Computed values

Crystal & Case & Method & Remark & Core-level Si 2p3/2 binding-energy shift (relative to Si bonded to H and 3 C in gaseous SiHMe3) [eV] \\
\hline
amorphous HfO2 with 6.7 F per nm² & Si atom (bonded to H and 3 C) of intact adsorbed SiHMe3, coverage 0.84 per nm² & HSE06 ΔSCF on r2SCAN+rVV10 geometries & not checked against measurements; one small patch, and a learned potential made the glass; the surface is metastable, as it has a lower form & 0.44 \\